DFT results

## MgZn4S5 (1 0 0) (No. 82), slab thickness = 8.6 Å
MACE-MPA-0 (machine-learned potential) results
surface formation energy: 0.84 J/m²